First-principles data

* rutile GeO2 (P42/mnm), Hg on Ge's site, net spin 1 μB at charge +1 and 2 μB at charge 0: HSE06 (remark: such values missed their lab check) relaxation energy (charge +1, from the geometry of charge 0) 0.83 eV, Huang Rhys factor (charge +1, from the geometry of charge 0) 12, effective phonon energy (charge +1, along the +1/0 configuration coordinate) 59 meV, relaxation energy (charge 0, from the geometry of charge +1) 0.97 eV, Huang Rhys factor (charge 0, from the geometry of charge +1) 14, effective phonon energy (charge 0, along the +1/0 configuration coordinate) 61 meV
* A-type lanthana, vanadium atom occupying a La lattice site, net spin moment: 2 μB for charge 0, 3 μB for charge -1: DD-r²SCAN (remark: such values missed their lab check) relaxation energy (charge 0, from the geometry of charge -1) 2.41 eV
* alpha-quartz silica (P3221, #154), Ge atom occupying a Si lattice site next to a C atom occupying a Si lattice site (Ge(Si)–C(Si)), net spin moment: 0 μB for charge 0, 1 μB for charge -1: HSE06 (remark: one charge is never the lowest (negative U); from an extrapolated curve; such values missed their lab check) relaxation energy (charge -1, from the geometry of charge 0) 2.37 eV
* α-aluminum oxide, Si atom occupying an Al lattice site (Si(Al)), net spin moment: 1 μB for charge -2, 0 μB for charge -3: r2SCAN (remark: one charge would lose its carrier to a band; from an extrapolated curve; such values missed their lab check) relaxation energy (charge -3, from the geometry of charge -2) 1.50 eV
* diamond cubic silicon, C at an interstitial site next to substitutional Pt (C(i)–Pt(Si)), spin magnetic moments of 0 and 1 μB in charge states 0 and -1, respectively, metastable in charge state -1: DD-r²SCAN (remark: the same atoms are lower as another defect; the spin is unsure; such values missed their lab check) relaxation energy (charge 0, from the geometry of charge -1) 0.06 eV, Huang Rhys factor (charge 0, from the geometry of charge -1) 2.5, effective phonon energy (charge 0, along the 0/-1 configuration coordinate) 22 meV, relaxation energy (charge -1, from the geometry of charge 0) 0.06 eV, Huang Rhys factor (charge -1, from the geometry of charge 0) 2.5, effective phonon energy (charge -1, along the 0/-1 configuration coordinate) 23 meV
* cubic zinc telluride, Cl atom occupying a Te lattice site (Cl(Te)), net spin moment: 1 μB for charge 0, 0 μB for charge -1: HSE06 (remark: one charge is never the lowest (negative U); from an extrapolated curve; such values missed their lab check) relaxation energy (charge -1, from the geometry of charge 0) 1.66 eV
* beta-gallium(III) oxide, O vacancy next to a Ti atom occupying a Ga lattice site (V(O)–Ti(Ga)), Ga site with 6 O neighbours at a mean 2.00 Å and O site with 4 Ga neighbours at a mean 2.01 Å, magnetic moment 1 μ_B at q = +2 and 0 μ_B at q = +1, metastable configuration at q = +1: DD-r²SCAN (remark: one charge is never the lowest (negative U); it has rearranged away from the named sites; the pair isn't bound at some charges; such values missed their lab check) relaxation energy (charge +2, from the geometry of charge +1) 1.63 eV
* 4H-silicon carbide (P63mc, #186), H at an interstitial site next to a Mg atom occupying a Si lattice site (H(i)–Mg(Si)), quasi-cubic (k) Si site, total magnetic moment 2 μB for q = +1 and 1 μB for q = 0, metastable configuration for q = +1: HSE06 (remark: such values missed their lab check) relaxation energy (charge +1, from the geometry of charge 0) 0.27 eV, Huang Rhys factor (charge +1, from the geometry of charge 0) 5.0, effective phonon energy (charge +1, along the +1/0 configuration coordinate) 41 meV, relaxation energy (charge 0, from the geometry of charge +1) 0.30 eV, Huang Rhys factor (charge 0, from the geometry of charge +1) 5.2, effective phonon energy (charge 0, along the +1/0 configuration coordinate) 48 meV
* cubic diamond (carbon), substitutional Rh (Rh(C)), net spin moment: 1 μB for charge 0, 0 μB for charge -1: DD-r²SCAN (remark: the spin is unsure; such values missed their lab check) relaxation energy (charge 0, from the geometry of charge -1) 0.35 eV, Huang Rhys factor (charge 0, from the geometry of charge -1) 13, effective phonon energy (charge 0, along the 0/-1 configuration coordinate) 28 meV, relaxation energy (charge -1, from the geometry of charge 0) 0.26 eV, Huang Rhys factor (charge -1, from the geometry of charge 0) 7.6, effective phonon energy (charge -1, along the 0/-1 configuration coordinate) 34 meV
* HfO2 (Pca21), N on O's site, on the O site with 3 Hf neighbours at a mean 2.10 Å, net spin 1 μB at charge +4 and 0 μB at charge +3: r2SCAN (remark: it has rearranged away from the named sites; one charge is never the lowest (negative U); from an extrapolated curve; such values missed their lab check) relaxation energy (charge +4, from the geometry of charge +3) 1.07 eV, Huang Rhys factor (charge +4, from the geometry of charge +3) 28
* β-silicon nitride, O at an interstitial site next to a Hf atom occupying a Si lattice site (O(i)–Hf(Si)), net spin moment: 0 μB for charge 0, 1 μB for charge -1: r2SCAN (remark: a lower electronic state was found; one charge is never the lowest (negative U); such values missed their lab check) relaxation energy (charge 0, from the geometry of charge -1) 2.00 eV, relaxation energy (charge -1, from the geometry of charge 0) 3.11 eV
* wurtzite GaN (P63mc), As on N's site next to interstitial N, net spin 0 μB at charge +1 and 1 μB at charge 0, in a metastable form at charge +1: HISS (remark: the pair isn't bound at some charges; such values missed their lab check) relaxation energy (charge +1, from the geometry of charge 0) 0.51 eV, Huang Rhys factor (charge +1, from the geometry of charge 0) 9.5, effective phonon energy (charge +1, along the +1/0 configuration coordinate) 46 meV, relaxation energy (charge 0, from the geometry of charge +1) 0.54 eV, Huang Rhys factor (charge 0, from the geometry of charge +1) 9.8, effective phonon energy (charge 0, along the +1/0 configuration coordinate) 48 meV
* wurtzite ZnO (P63mc), Os on Zn's site, net spin 2 μB at charge +2 and 3 μB at charge +1, in a metastable form at charge +2: HSE06 (remark: a lower electronic state was found; the spin is unsure; such values missed their lab check) relaxation energy (charge +2, from the geometry of charge +1) 1.21 eV, Huang Rhys factor (charge +2, from the geometry of charge +1) 53, effective phonon energy (charge +2, along the +2/+1 configuration coordinate) 20 meV, effective phonon energy (charge +1, along the +2/+1 configuration coordinate) 22 meV, emission width at 0 K (hole capture at charge +1) 0.40 eV
* cubic yttria, Ti atom occupying an Y lattice site (Ti(Y)), 6-fold O-coordinated Y site, mean distance 2.28 Å, total magnetic moment 1 μB for q = +2 and 0 μB for q = +1, metastable configuration for q = +1: r2SCAN (remark: one charge would lose its carrier to a band; from an extrapolated curve; such values missed their lab check) relaxation energy (charge +2, from the geometry of charge +1) 0.86 eV, Huang Rhys factor (charge +2, from the geometry of charge +1) 29
* bixbyite indium(III) oxide, In vacancy next to a Ga atom occupying an In lattice site (V(In)–Ga(In)), first In site 6-coordinate by O, mean 2.19 Å, second In site 6-coordinate by O, mean 2.19 Å, spin-only moments 2 μB (charge +1) and 1 μB (charge 0): HISS (remark: the same atoms are lower as another defect; such values missed their lab check) relaxation energy (charge +1, from the geometry of charge 0) 1.20 eV, Huang Rhys factor (charge +1, from the geometry of charge 0) 38, effective phonon energy (charge +1, along the +1/0 configuration coordinate) 28 meV, relaxation energy (charge 0, from the geometry of charge +1) 1.27 eV, Huang Rhys factor (charge 0, from the geometry of charge +1) 36, effective phonon energy (charge 0, along the +1/0 configuration coordinate) 32 meV
* tetragonal rutile tin dioxide, Mg atom occupying a Sn lattice site (Mg(Sn)), net spin moment: 3 μB for charge +1, 2 μB for charge 0: r2SCAN (remark: the same atoms are lower as another defect; the spin is unsure; a lower electronic state was found; one charge would lose its carrier to a band; from an extrapolated curve; such values missed their lab check) relaxation energy (charge 0, from the geometry of charge +1) 0.37 eV, Huang Rhys factor (charge 0, from the geometry of charge +1) 9.2
* HfZrO4 (Pc), S on O's site, on the O site with 2 Hf + 1 Zr neighbours at a mean 2.11 Å, net spin 1 μB at charge +3 and 0 μB at charge +2, in a metastable form at charge +2: HISS (remark: one charge is never the lowest (negative U); such values missed their lab check) relaxation energy (charge +3, from the geometry of charge +2) 1.27 eV, Huang Rhys factor (charge +3, from the geometry of charge +2) 34, effective phonon energy (charge +3, along the +3/+2 configuration coordinate) 32 meV, relaxation energy (charge +2, from the geometry of charge +3) 1.84 eV, Huang Rhys factor (charge +2, from the geometry of charge +3) 49, effective phonon energy (charge +2, along the +3/+2 configuration coordinate) 34 meV
* zinc-blende gallium arsenide (F-43m, #216), As vacancy next to a Sn atom occupying a Ga lattice site (V(As)–Sn(Ga)), net spin moment: 0 μB for charge +2, 1 μB for charge +1: HISS (remark: one charge is never the lowest (negative U); such values missed their lab check) relaxation energy (charge +2, from the geometry of charge +1) 0.40 eV, Huang Rhys factor (charge +2, from the geometry of charge +1) 31, effective phonon energy (charge +2, along the +2/+1 configuration coordinate) 12 meV, relaxation energy (charge +1, from the geometry of charge +2) 0.46 eV, Huang Rhys factor (charge +1, from the geometry of charge +2) 34, effective phonon energy (charge +1, along the +2/+1 configuration coordinate) 13 meV
* IGZO (P2/m, #10), native O interstitial next to a native O interstitial (O(i)–O(i)), ordered cation arrangement, net magnetization 0 μB (q = +2), 1 μB (q = +1), local-minimum rather than ground-state structure for q = +2: HSE06 (remark: a lower electronic state was found; one charge is never the lowest (negative U); the pair isn't bound at some charges; from an extrapolated curve; such values missed their lab check) relaxation energy (charge +1, from the geometry of charge +2) 3.76 eV
* magnesium oxide (Fm-3m, #225), O vacancy (V(O)), net spin moment: 1 μB for charge +1, 0 μB for charge 0: r2SCAN (remark: such values missed their lab check) relaxation energy (charge +1, from the geometry of charge 0) 1.18 eV, Huang Rhys factor (charge +1, from the geometry of charge 0) 17, effective phonon energy (charge +1, along the +1/0 configuration coordinate) 62 meV, relaxation energy (charge 0, from the geometry of charge +1) 1.16 eV, Huang Rhys factor (charge 0, from the geometry of charge +1) 17, effective phonon energy (charge 0, along the +1/0 configuration coordinate) 63 meV
* trigonal tellurium, substitutional C (C(Te)): r²SCAN+rVV10 with HSE06 band edges (remark: an unsure finite-size correction; a charge may not be stable; unreliable, as a larger cell changes the relaxation energy greatly; this method missed its lab check on levels) relaxation energy (hole capture at charge -2) 0.14 eV
* bixbyite scandia, N atom occupying an O lattice site (N(O)), net spin moment: 0 μB for charge +1, 1 μB for charge 0: DD-r²SCAN (remark: a lower electronic state was found; such values missed their lab check) relaxation energy (charge +1, from the geometry of charge 0) 2.32 eV, relaxation energy (charge 0, from the geometry of charge +1) 4.16 eV
* monoclinic zirconium dioxide, C at an interstitial site (C(i)), net spin moment: 0 μB for charge +2, 1 μB for charge +1: HSE06 (remark: one charge is never the lowest (negative U); such values missed their lab check) relaxation energy (charge +2, from the geometry of charge +1) 1.63 eV, Huang Rhys factor (charge +2, from the geometry of charge +1) 33, effective phonon energy (charge +2, along the +2/+1 configuration coordinate) 46 meV, relaxation energy (charge +1, from the geometry of charge +2) 1.24 eV, Huang Rhys factor (charge +1, from the geometry of charge +2) 24, effective phonon energy (charge +1, along the +2/+1 configuration coordinate) 47 meV
* zinc-blende GeSi, Mn atom occupying a Ge lattice site (Mn(Ge)): DD-RSH-CAM (remark: unreliable, as a larger cell changes the relaxation energy greatly; this method missed its lab check on levels) relaxation energy (electron capture at charge 0) 0.12 eV
* zircon (ZrSiO4), F atom occupying an O lattice site (F(O)), net spin moment: 0 μB for charge +1, 1 μB for charge 0: r2SCAN (remark: one charge is never the lowest (negative U); from an extrapolated curve; such values missed their lab check) relaxation energy (charge 0, from the geometry of charge +1) 0.61 eV, Huang Rhys factor (charge 0, from the geometry of charge +1) 13
* anatase titanium dioxide, Ti vacancy (V(Ti)), spin magnetic moments of 0 and 1 μB in charge states -2 and -3, respectively, metastable in charge state -2: DD-r²SCAN (remark: one charge is never the lowest (negative U); a lower electronic state was found; from an extrapolated curve; such values missed their lab check) relaxation energy (charge -3, from the geometry of charge -2) 4.42 eV
* wurtzite aluminum nitride, H at an interstitial site next to a B atom occupying an Al lattice site (H(i)–B(Al)), net spin moment: 0 μB for charge +1, 1 μB for charge 0: r2SCAN (remark: one charge is never the lowest (negative U); such values missed their lab check) relaxation energy (charge +1, from the geometry of charge 0) 1.23 eV, Huang Rhys factor (charge +1, from the geometry of charge 0) 15, effective phonon energy (charge +1, along the +1/0 configuration coordinate) 79 meV, relaxation energy (charge 0, from the geometry of charge +1) 0.80 eV, Huang Rhys factor (charge 0, from the geometry of charge +1) 11, effective phonon energy (charge 0, along the +1/0 configuration coordinate) 69 meV
* hafnium silicate (I41/amd, #141), Fe atom occupying a Hf lattice site (Fe(Hf)), net spin moment: 6 μB for charge 0, 5 μB for charge -1: DD-r²SCAN (remark: the spin is unsure; from an extrapolated curve; such values missed their lab check) relaxation energy (charge 0, from the geometry of charge -1) 1.32 eV, Huang Rhys factor (charge 0, from the geometry of charge -1) 35
* zinc-blende ZnS (F-43m, #216), H at an interstitial site (H(i)), net spin moment: 0 μB for charge +1, 1 μB for charge 0: r2SCAN (remark: a lower electronic state was found; one charge is never the lowest (negative U); from an extrapolated curve; such values missed their lab check) relaxation energy (charge 0, from the geometry of charge +1) 1.58 eV